Task: estimate the DFT (r2SCAN) result for Pd4SeS7 (R3, no. 146) (remark: doubtful: the cell and its end members may not have kept one structure).
Answer: excess enthalpy over a mechanical mixture of Pa-3 PdSe2 and Pa-3 PdS2 8.504 meV atom⁻¹